Simulation summary

We ran AM05 on Sb-site Sn in Hf6InSb [Pm-3, cubic] (on 1 of 4 sublattice sites) and found that its density of states within about 0.4 eV of the Fermi level is 1.079 states/eV per atom.
We ran DFT (PBEsol) on IrMgNa2O4 [P2/m, monoclinic] and found that its density of states within about 0.4 eV of the Fermi level is 0.454 states/eV per atom, its spin polarisation near the Fermi level is -20.63 %, its shear modulus (Hill average) is 66.02 GPa, its Young's modulus (Hill average) is 165.6 GPa, its largest spin moment on one atom is 0.323 μB and its Poisson's ratio (Hill average) is 0.254.
When a neutral P vacancy in Y2Ir5P2 [P4/mmm] (36-atom cell) is calculated with DFT-LDA, the density of states within about 0.4 eV of the Fermi level is 0.516 states/eV per atom.
We ran DFT (PBEsol) on the neutral La vacancy (14-fold site) in GeLa5Si2 [Fmmm, orthorhombic] (32-atom host supercell) and found that its density of states within about 0.4 eV of the Fermi level is 0.910 states/eV per atom.